DFT results

orthorhombic hafnium oxide [Pca2₁], (Mg(Hf) + Al(Hf)) complex by DFT-HSE06 (remark: the host may rearrange around Al_Hf–Mg_Hf(0); the host may rearrange around Mg_Hf(0)) => binding energy for (Al(Hf)–Mg(Hf))⁰ formed from Al(Hf)⁰ + Mg(Hf)⁰ (energy cost of separating the pair) 1.30 eV